{"compound": "LaPdP", "space_group": "P-6m2", "method": "rev-vdW-DF2", "calculated VBM–CBM gap [eV]": 0.00}
{"compound": "zinc-blende BeS", "space_group": "F-43m", "system": "-1% biaxial strain in the (111) plane", "method": "GAM", "average volume per atom [Å^3/atom]": 14.6}
{"compound": "orthorhombic RuGa2", "space_group": "Fddd", "system": "ε_biax = +1.5% in the (001) plane", "method": "r2SCAN", "elastic strain energy [meV atom⁻¹]": 5.374, "avg. in-plane stress (+ = tension) [GPa]": 4.208}
{"compound": "rhombohedral LaLiSTe", "space_group": "R-3m", "system": "ε_biax = +1.5% in the (10-10) plane", "method": "LDA", "calculated VBM–CBM gap [eV]": 1.96}